Computed values

orthorhombic Li3GaSiO5 (No. 33)
functional: DFT (r2SCAN)
largest longitudinal e: 1.02 C/m²
largest longitudinal d: 8.4 pC/N
largest shear d: 10.7 pC/N
size of hydrostatic d: 0.7 pC/N
largest longitudinal g: 114 mV m/N
largest thickness coupling k2: 9.1 %

tetragonal SiS2 (I-42d)
functional: DFT (r2SCAN)
largest longitudinal e: 0.07 C/m²
largest longitudinal d: 1.8 pC/N
largest shear d: 9.0 pC/N
size of hydrostatic d: 0.0 pC/N
largest longitudinal g: 29.3 mV m/N
largest thickness coupling k2: 0.1 %

orthorhombic Ca6Co(CN2)2N3 (No. 18)
functional: r2SCAN and PBEsol+U
largest longitudinal e: 0.33 C/m²
largest longitudinal d: 9.9 pC/N
largest shear d: 44.9 pC/N
size of hydrostatic d: 0.0 pC/N
largest longitudinal g: 74.9 mV m/N
largest thickness coupling k2: 0.7 %

monoclinic AgAlTeSe (No. 9)
functional: r2SCAN+rVV10 and r2SCAN
largest longitudinal e: 0.21 C/m²
largest longitudinal d: 4.5 pC/N
largest shear d: 10.3 pC/N
size of hydrostatic d: 0.7 pC/N
largest longitudinal g: 53.9 mV m/N
largest thickness coupling k2: 0.6 %

tetragonal YAgTe2 (No. 113)
functional: r2SCAN+rVV10 and r2SCAN
largest longitudinal e: 0.28 C/m²
largest longitudinal d: 4.0 pC/N
largest shear d: 14.3 pC/N
size of hydrostatic d: 0.0 pC/N
largest longitudinal g: 25.6 mV m/N
largest thickness coupling k2: 0.6 %

ZrSiTe4 (Cmc21)
functional: r2SCAN+rVV10 and r2SCAN
largest longitudinal e: 0.39 C/m²
largest longitudinal d: 8.6 pC/N
largest shear d: 12.6 pC/N
size of hydrostatic d: 8.2 pC/N
largest longitudinal g: 72.6 mV m/N
largest thickness coupling k2: 2.4 %

cubic TiMnPtAl (No. 216)
functional: DFT (r2SCAN)
largest longitudinal e: 1.65 C/m²
largest longitudinal d: 6.5 pC/N
largest shear d: 11.3 pC/N
size of hydrostatic d: 0.0 pC/N
largest longitudinal g: 15.8 mV m/N
largest thickness coupling k2: 1.8 %

BaPtIrO6 (P312)
functional: r2SCAN and HSE06
largest longitudinal e: 0.17 C/m²
largest longitudinal d: 3.1 pC/N
largest shear d: 7.1 pC/N
size of hydrostatic d: 0.0 pC/N
largest longitudinal g: 23.5 mV m/N
largest thickness coupling k2: 0.1 %